Within PET-OMAD-S (machine-learned potential), Pt<sub>3</sub>B<sub>2</sub> (space group No. 167) is found to have a C<sub>44</sub> of 124.9 GPa, a Poisson's ratio (Hill) of 0.353, a v<sub>L</sub> (polycrystal) of 4.697 km/s, a polycrystalline transverse sound velocity of 2.238 km/s and a Θ<sub>D</sub> (elastic) of 326.5 K.
Within DFT (PBEsol), ordered In<sub>0.5</sub>Ga<sub>0.5</sub>Sb (space group No. 156) is found to have a C<sub>44</sub> of 19.58 GPa, a Poisson's ratio (Hill) of 0.279, a v<sub>L</sub> (polycrystal) of 3.718 km/s, a polycrystalline transverse sound velocity of 2.059 km/s and a Θ<sub>D</sub> (elastic) of 216.1 K.
Within MACE-MPA-0 (machine-learned potential), Ba<sub>2</sub>LaAg<sub>6</sub> (space group No. 191) is found to have a C<sub>44</sub> of 14.71 GPa, a Poisson's ratio (Hill) of 0.323, a v<sub>L</sub> (polycrystal) of 2.762 km/s, a polycrystalline transverse sound velocity of 1.411 km/s and a Θ<sub>D</sub> (elastic) of 154.0 K.
Ti<sub>4</sub>Ru<sub>5</sub>Ge (space group No. 123) was studied in SevenNet-l3i5 (machine-learned potential), where its C<sub>44</sub> equals 59.84 GPa, its Poisson's ratio (Hill) equals 0.381, its v<sub>L</sub> (polycrystal) equals 6.246 km/s, its polycrystalline transverse sound velocity equals 2.735 km/s and its Θ<sub>D</sub> (elastic) equals 376.7 K.
CsSrTeF (space group P4/nmm) was studied in DFT-LDA, where its C<sub>44</sub> equals 12.71 GPa, its highest phonon frequency at q = 0 for the cell used in the calculation equals 251.5 cm^-1, its Poisson's ratio (Hill) equals 0.306, its v<sub>L</sub> (polycrystal) equals 3.250 km/s, its polycrystalline transverse sound velocity equals 1.720 km/s and its Θ<sub>D</sub> (elastic) equals 186.9 K.
CsIF (space group No. 139) was studied in SevenNet-l3i5+D3(BJ) (machine-learned potential), where its C<sub>44</sub> equals 3.59 GPa, its Poisson's ratio (Hill) equals 0.344, its v<sub>L</sub> (polycrystal) equals 2.329 km/s, its polycrystalline transverse sound velocity equals 1.137 km/s and its Θ<sub>D</sub> (elastic) equals 117.0 K.
BeZnSiGeAs<sub>4</sub> (space group No. 82) was studied in PET-MAD-S 1.6 (machine-learned potential), where its C<sub>44</sub> equals 62.33 GPa, its highest phonon frequency at q = 0 for the cell used in the calculation equals 508.4 cm^-1, its mixing energy relative to BeZnGe<sub>2</sub>As<sub>4</sub> and BeZnSi<sub>2</sub>As<sub>4</sub> in the I-4 structure equals 1.732 meV per atom, its Poisson's ratio (Hill) equals 0.221, its v<sub>L</sub> (polycrystal) equals 5.334 km/s and its polycrystalline transverse sound velocity equals 3.191 km/s.
Within PET-OMat-S (machine-learned potential), La<sub>2</sub>ScPd<sub>4</sub>Sb<sub>3</sub> (space group No. 115) is found to have a C<sub>44</sub> of 14.77 GPa and a Poisson's ratio (Hill) of 0.381.
Within PET-OMat-S (machine-learned potential), MgAg4Al2 (space group R-3m) is found to have a C<sub>44</sub> of 19.68 GPa, a Poisson's ratio (Hill) of 0.329, a v<sub>L</sub> (polycrystal) of 4.072 km/s, a polycrystalline transverse sound velocity of 2.058 km/s and a Θ<sub>D</sub> (elastic) of 260.7 K.
Within r2SCAN meta-GGA, Na3Ba3SbBi2 (space group P-62m) is found to have a C<sub>44</sub> of 22.77 GPa, a Poisson's ratio (Hill) of 0.215, a v<sub>L</sub> (polycrystal) of 3.165 km/s, a polycrystalline transverse sound velocity of 1.906 km/s and a Θ<sub>D</sub> (elastic) of 188.5 K.
Ti<sub>2</sub>TaCu<sub>6</sub> (space group No. 191) was studied in PET-MAD-S 1.6 (machine-learned potential), where its C<sub>44</sub> equals 23.48 GPa, its Poisson's ratio (Hill) equals 0.347, its v<sub>L</sub> (polycrystal) equals 4.676 km/s, its polycrystalline transverse sound velocity equals 2.261 km/s and its Θ<sub>D</sub> (elastic) equals 319.6 K.
Nb2Ir9Rh (space group P4/mmm) was studied in PET-OMat-S (machine-learned potential), where its C<sub>44</sub> equals 229.9 GPa and its Poisson's ratio (Hill) equals 0.244.
CoNi<sub>4</sub> (space group No. 87) was studied in MACE-MPA-0 (machine-learned potential), where its C<sub>44</sub> equals 143.1 GPa, its Poisson's ratio (Hill) equals 0.292, its v<sub>L</sub> (polycrystal) equals 6.364 km/s, its polycrystalline transverse sound velocity equals 3.450 km/s and its Θ<sub>D</sub> (elastic) equals 516.1 K.
Within PET-OMat-S (machine-learned potential), Ru2IrCo2 (space group R3m) is found to have a C<sub>44</sub> of 131.8 GPa and a Poisson's ratio (Hill) of 0.235.
Cu<sub>2</sub>InGaS<sub>4</sub> (space group No. 121) was studied in PET-OMat-S (machine-learned potential), where its C<sub>44</sub> equals 41.29 GPa and its Poisson's ratio (Hill) equals 0.314.
ilmenite cadmium metastannate (space group No. 148) was studied in r2SCAN meta-GGA, where its C<sub>44</sub> equals 35.64 GPa, its Poisson's ratio (Hill) equals 0.352, its v<sub>L</sub> (polycrystal) equals 5.567 km/s, its polycrystalline transverse sound velocity equals 2.658 km/s and its Θ<sub>D</sub> (elastic) equals 377.5 K. Experimentally, CdSnO3 (perovskite structure, Pnma) has a longitudinal speed of sound of 6.33 km/s (polycrystal) and a transverse speed of sound of 3.38 km/s (polycrystal).
Within GFN1-xTB (tight binding), Ge (space group P43212) is found to have a C<sub>44</sub> of 38.29 GPa, a Poisson's ratio (Hill) of 0.233, an empirical Vickers hardness estimate of 5.773 GPa, a v<sub>L</sub> (polycrystal) of 4.516 km/s, a polycrystalline transverse sound velocity of 2.663 km/s and a Θ<sub>D</sub> (elastic) of 311.8 K. In experiments on Ge (Fd-3m), the microindentation hardness is 7.644 GPa, the longitudinal speed of sound is 5.41 km/s and the transverse speed of sound is 3.26 km/s. In experiments on Ge (diamond cubic, Fd-3m), the Poisson's ratio is 0.278 (125 to 375 K). In experiments on Ge (phase not stated), the Debye temperature is 374 K (low temperature limit).
Within PET-OMat-S (machine-learned potential), BaMgZn<sub>2</sub> (space group No. 166) is found to have a C<sub>44</sub> of 5.95 GPa and a Poisson's ratio (Hill) of 0.343.
Cd3HgZnS5 (space group R3m) was studied in Stillinger-Weber (force field), where its C<sub>44</sub> equals 32.73 GPa, its Poisson's ratio (Hill) equals 0.277, its v<sub>L</sub> (polycrystal) equals 4.734 km/s, its polycrystalline transverse sound velocity equals 2.631 km/s and its Θ<sub>D</sub> (elastic) equals 303.4 K.
LaPdNiSb2 (space group P4/nmm) was studied in PET-OMat-S (machine-learned potential), where its C<sub>44</sub> equals 27.54 GPa, its Poisson's ratio (Hill) equals 0.363, its v<sub>L</sub> (polycrystal) equals 3.965 km/s, its polycrystalline transverse sound velocity equals 1.838 km/s and its Θ<sub>D</sub> (elastic) equals 221.2 K.
Within MACE-MPA-0 (machine-learned potential), Sc4ZnN3 (space group P63/mmc) is found to have a C<sub>44</sub> of 68.19 GPa and a Poisson's ratio (Hill) of 0.194.
Y<sub>5</sub>CuTe<sub>4</sub> (space group No. 87) was studied in PET-OMat-S (machine-learned potential), where its C<sub>44</sub> equals 16.04 GPa, its Poisson's ratio (Hill) equals 0.291, its v<sub>L</sub> (polycrystal) equals 3.869 km/s, its polycrystalline transverse sound velocity equals 2.099 km/s and its Θ<sub>D</sub> (elastic) equals 228.4 K.
CdBeHg<sub>2</sub>Te<sub>4</sub> (space group No. 121) was studied in PET-MAD-S 1.6 (machine-learned potential), where its C<sub>44</sub> equals 24.73 GPa, its highest phonon frequency at q = 0 for the cell used in the calculation equals 392.4 cm^-1, its mixing energy relative to CdHg<sub>3</sub>Te<sub>4</sub> and CdBe<sub>3</sub>Te<sub>4</sub> in the I-42m structure equals -4.258 meV per atom, its Poisson's ratio (Hill) equals 0.319, its v<sub>L</sub> (polycrystal) equals 3.151 km/s and its polycrystalline transverse sound velocity equals 1.624 km/s.
Mg<sub>2</sub>NiAl<sub>3</sub> (space group No. 194) was studied in SevenNet-l3i5 (machine-learned potential), where its C<sub>44</sub> equals 38.20 GPa and its Poisson's ratio (Hill) equals 0.308.
Within SevenNet-0 (machine-learned potential), Ba<sub>2</sub>Sr<sub>2</sub>P<sub>2</sub>O (space group No. 139) is found to have a C<sub>44</sub> of 15.58 GPa, a Poisson's ratio (Hill) of 0.291, a v<sub>L</sub> (polycrystal) of 4.119 km/s, a polycrystalline transverse sound velocity of 2.235 km/s and a Θ<sub>D</sub> (elastic) of 242.3 K.
PdNiCu (space group No. 107) was studied in MACE-MPA-0 (machine-learned potential), where its C<sub>44</sub> equals 97.47 GPa, its Poisson's ratio (Hill) equals 0.321, its v<sub>L</sub> (polycrystal) equals 4.922 km/s, its polycrystalline transverse sound velocity equals 2.527 km/s and its Θ<sub>D</sub> (elastic) equals 359.6 K.
YScAgZn (space group No. 216) was studied in DFT (PBEsol), where its C<sub>44</sub> equals 40.62 GPa, its Poisson's ratio (Hill) equals 0.324, its v<sub>L</sub> (polycrystal) equals 4.416 km/s, its polycrystalline transverse sound velocity equals 2.255 km/s and its Θ<sub>D</sub> (elastic) equals 273.9 K.
Within Stillinger-Weber (force field), Cd<sub>3</sub>Hg<sub>2</sub>S<sub>2</sub>Te<sub>3</sub> (space group No. 160) is found to have a C<sub>44</sub> of 19.29 GPa, a Poisson's ratio (Hill) of 0.312, a v<sub>L</sub> (polycrystal) of 3.411 km/s, a polycrystalline transverse sound velocity of 1.783 km/s and a Θ<sub>D</sub> (elastic) of 191.1 K.
Within PET-MAD-S 1.6 (machine-learned potential), V<sub>4</sub>Pt (space group No. 166) is found to have a C<sub>44</sub> of 75.46 GPa, a Poisson's ratio (Hill) of 0.344, a v<sub>L</sub> (polycrystal) of 5.338 km/s, a polycrystalline transverse sound velocity of 2.605 km/s and a Θ<sub>D</sub> (elastic) of 365.9 K.
La<sub>2</sub>PdNiSb<sub>2</sub> (space group No. 187) was studied in PET-OMat-S (machine-learned potential), where its C<sub>44</sub> equals 34.76 GPa, its Poisson's ratio (Hill) equals 0.333, its v<sub>L</sub> (polycrystal) equals 3.895 km/s, its polycrystalline transverse sound velocity equals 1.947 km/s and its Θ<sub>D</sub> (elastic) equals 223.1 K.
Within MACE-MPA-0 (machine-learned potential), WPtNi2 (space group I-4m2) is found to have a C<sub>44</sub> of 134.7 GPa, a Poisson's ratio (Hill) of 0.334, a v<sub>L</sub> (polycrystal) of 5.142 km/s, a polycrystalline transverse sound velocity of 2.568 km/s and a Θ<sub>D</sub> (elastic) of 362.3 K.
Hf<sub>2</sub>TiNi (space group No. 123) was studied in PET-OMat-S (machine-learned potential), where its C<sub>44</sub> equals 64.04 GPa, its Poisson's ratio (Hill) equals 0.347, its v<sub>L</sub> (polycrystal) equals 4.021 km/s, its polycrystalline transverse sound velocity equals 1.945 km/s and its Θ<sub>D</sub> (elastic) equals 249.5 K.